rock-salt ZnO by DFT (PBEsol) → formation energy -1.38 eV per atom [measured: ZnO (wurtzite, P63mc): formation enthalpy = -83.17 kcal/mol]
rutile ZnF₂ (P4₂/mnm), at 16 GPa by GLLB-SC → theoretical band gap 6.71 eV [measured: ZnF2 (P42/mnm) at ambient pressure: band gap = 7.0 eV]
AlBAs₂ (P4̄m2), -1% (001) biaxial strain by PET-OMAD-S (machine-learned potential) → volume 17.8 Å³ per atom
anti-CdI2-type Ag₂F by DFT (r2SCAN) → resistivity from phonons at 300 K (in the basal plane) 10.89 μΩ cm, resistivity from phonons at 300 K (along c) 78.83 μΩ cm, electron-phonon coupling constant λ 0.291, electrons' mean free path at 300 K 15.86 nm [measured: resistivity = 90.9 μΩ cm (in the basal plane, 295 K, conductivity, along metallic layers)]